First-principles data

amorphous mixed oxide of indium, gallium and zinc in the atomic proportions 4:1:1, O atom (bonded to 3 In; 3.15 Å from the defect) at an O vacancy (charge +2; the missing O was bonded to 4 In; nearest metals In at 2.0 Å, In at 2.6 Å, In at 2.6 Å, In at 2.7 Å and In at 3.6 Å) by LAK on r2SCAN geometries (remark: such values missed their lab check; a learned potential made the glass; includes a lasting rearrangement of the glass) -> quadrupole coupling C_Q of ¹⁷O 4.76 MHz